Crystal	Space group	System	Functional	Remark	Result
MgScTiCSn	Pmmm	-	PBEsol	-	lowest q = 0 optical phonon frequency ν_opt (minus sign if imaginary) 127.9 1/cm
Sc3Rh2Zn	P4/mmm	-	vdW-DF-cx	doubtful: it includes the strain energy of another functional's geometry	formation energy per atom -0.84 eV/atom
MgCu	No. 123	keeping the MgNi lattice	PBEsol	without LO-TO splitting	highest-frequency Γ mode without LO–TO splitting 294 1/cm
MgYInSiO₆	No. 146	-	HSE06	-	theoretical bandgap 4.37 eV